Simulation summary

When an inhibitor layer of CF3COOH (bound by CF3COOH → C2OF3* + O* + ½ H2) on bare Mo(110) (1.54 nm² cell) is calculated with rev-vdW-DF2//r2SCAN+rVV10 (remark: r2SCAN+rVV10 missed its lab check on layers' densities and losses; the first product reacted further), the reaction energy per added molecule (from 3.9 to 4.6 per nm²) is -1.07 eV.